First-principles data

| crystal | symmetry | method | remark | net moment [μB/atom] |
|---|---|---|---|---|
| Li2YGe2 | I4/mmm | r2SCAN meta-GGA | - | 0.00 |
| Os2SbP7 | No. 1 | r2SCAN+rVV10 | - | 0.00 |
| ThZrO4 | P2/c | r2SCAN0 | - | 0.00 |
| Co4Ni5 | No. 139 | r2SCAN meta-GGA | - | 1.21 |
| FeCo2BeSi2 | No. 65 | r2SCAN meta-GGA | the magnetic order is undecided | 0.06 |
| Zr2ZnC | P63/mmc | r2SCAN meta-GGA | - | 0.00 |
| AgSbO3 | No. 64 | SCAN | - | 0.00 |
| CsSbO2 | No. 15 | r2SCAN+rVV10 | - | 0.00 |
| MgAl4GeN6 | Pmn21 | r2SCAN meta-GGA | - | 0.00 |
| MnO2 | Pa-3 | r2SCAN meta-GGA | - | 0.00 |
| Ba2HoGaSe5 | P-1 | HSE06 hybrid DFT | 4f moments left out | 0.00 |
| double perovskite Sr2ScNbO6 | No. 14 | HSE06 hybrid DFT | - | 0.00 |